Simulation summary

- hexagonal Ti$_{2}$AlC(0001)/cubic C(111): r2SCAN+rVV10 shortest distance across 2.08 Å